Simulation summary

amorphous Si$_{40}$O$_{40}$N$_{18}$C$_{10}$H$_{14}$ cell representing SiOCN with 11 at.% H, reaction Si-O + HF → Si-F + H-O of one molecule with one Si-O bond, at one 1.64 Å bond in a bridge with Si–O–Si angle 144°, chosen for an energetically low product, nearest neighbours 3 O and 1 C for the attacked Si and 2 Si for the leaving O | r2SCAN on r2SCAN+rVV10 geometries (remark: barely checked against measurements; the glass is a bond-switching model; probably about 0.2 eV too low, to judge by coupled cluster on molecules) | barrier height ΔE‡ relative to the infinitely separated molecule and glass 1.02 eV | activation barrier ΔE‡ referenced to the molecule's most stable precursor state at the bond 0.51 eV